Simulation summary

crystal & space group & theory & remark & relative energy E_rel (reference: Pmn21 structure) [meV/atom] \\
\hline
ZnMgO2 & R-3m & PBEsol & doubtful: it includes the strain energy of another functional's geometry & -0.080 \\